trigonal PbSn2S3 (P-3m1) / DFT-PBEsol / shear modulus (Hill average) 33.51 GPa / Young's modulus (Hill average) 84.87 GPa / elastic constant C11 103.1 GPa / elastic constant C12 31.15 GPa / elastic constant C13 47.21 GPa / elastic constant C33 87.45 GPa
In2AsSb (P3m1) / DFT-PBEsol / shear modulus (Hill average) 21.61 GPa / Young's modulus (Hill average) 56.34 GPa / elastic constant C11 78.33 GPa / elastic constant C12 36.57 GPa / elastic constant C13 26.48 GPa / elastic constant C33 94.25 GPa